r2SCAN meta-GGA predicts that YCu2Si2 (P4/nmm) has an ε_2 at 3 eV excluding the intraband (Drude) term of 15 and an ε_2 at 5 eV excluding the intraband (Drude) term of 9.1.
r2SCAN meta-GGA predicts that Zr3TiSb2As2 (P3m1) has a minimum Ti–As interatomic distance of 2.57 Å, a minimum Zr–As interatomic distance of 2.68 Å, a minimum Ti–Sb interatomic distance of 2.85 Å and a minimum Zr–Sb interatomic distance of 2.96 Å.
r2SCAN+U+rVV10 shifted to the HSE06 gap predicts that MnIn2Br6Cl2 (C2/m) has an E_onset (direct absorption, α = 1/μm) of 3.74 eV, a computed onset–gap separation (E_onset − E_gap) of 0.34 eV, an E_onset (direct absorption, α = 10/μm) of 4.49 eV, a direct optical absorption coefficient α at λ = 589 nm of 0.00 per μm and an ideal solar cell efficiency for a 0.5 μm thick absorber with direct absorption only of 0.4 %.
r2SCAN meta-GGA gives La4Zr3O12 (P-1) an electron effective mass of 2.60 mₑ.
r2SCAN meta-GGA predicts that Ca3Cu2Ge3 (Cmcm) has an elastic modulus c44 of 38.5 GPa, an elastic modulus c55 of 51.6 GPa and an elastic modulus c66 of 46.7 GPa.
r2SCAN meta-GGA predicts that Ac3MgAlS7 (P63) has an average net Bader charge per Mg atom of 1.69 e, an average net Bader charge per Al atom of 2.35 e, an average net Bader charge per Ac atom of 2.12 e and an average net Bader charge per S atom of -1.49 e.
r2SCAN meta-GGA predicts that Ca2Sc2Si2O (I4/mmm) has an orbital-resolved DOS at E_F for Ca 3d (eV⁻¹ per Ca atom) of 0.023, an orbital-resolved DOS at E_F for Sc 3d (eV⁻¹ per Sc atom) of 0.12, an orbital-resolved DOS at E_F for Si 3p (eV⁻¹ per Si atom) of 0.15 and an orbital-resolved DOS at E_F for O 2p (eV⁻¹ per O atom) of 0.018.
r2SCAN+U gives Y2CoGeO6 (P21/c) a K/G of 2.24, a longitudinal sound velocity v_L of 7.05 km s⁻¹, a speed of sound (transverse waves) of 3.73 km s⁻¹, an average speed of sound of 4.17 km s⁻¹, a Debye characteristic temperature of 556 K and a minimum lattice thermal conductivity of 1.6 W/(m·K).